Formula, Method, Remark, Result
the Σ43 (335)[1-10] symmetric tilt grain boundary in diamond-cubic Si, PBEsol, not checked against measurements; may depend on the cell's size, "grain-boundary energy, γGB 0.322 J m⁻²"
Σ17(410)[001] symmetric tilt grain boundary of fcc copper, RPBE, the same calculation in r2SCAN missed its lab check, "grain-boundary energy, γGB 0.801 J m⁻²"
the Σ59 (553)[1-10] symmetric tilt grain boundary in fluorite NiSi2, RPBE, not checked against measurements, "grain-boundary energy, γGB 0.766 J m⁻²"
CsCl-type RuAl with a Σ13 (510)[001] symmetric tilt grain boundary, PBEsol, not checked against measurements, "grain-boundary energy, γGB 1.444 J m⁻²"
boundary in a bicrystal of WC-type TaN twinned on (21-32), r2SCAN, not checked against measurements, grain-boundary energy γGB 3.367 J m⁻²; V_exc per unit area 0.63 angstrom
Σ5 (210)[001] symmetric tilt grain boundary in bcc W, PBEsol, the same calculation in r2SCAN missed its lab check, "grain-boundary energy, γGB 2.702 J m⁻²"
(31-42) twin interface in hcp Hf, r2SCAN, this method missed its lab check; may depend on the cell's size, grain-boundary energy γGB 0.923 J m⁻²; V_exc per unit area 0.17 angstrom
Σ = 51 (117) STGB (tilt axis [1-10]) in fcc-Ag, PBEsol, the same calculation in r2SCAN missed its lab check, "grain-boundary energy, γGB 0.531 J m⁻²"